First-principles data

HSE gives W₃VO₈ [Immm] a calculated band gap of 0.0 eV.
r²SCAN predicts that cadmium at the magnesium position in Y₃MgO [R3̄m] (1/7 substitution) has a density of states within about 0.4 eV of the Fermi level of 0.583 states/eV per atom.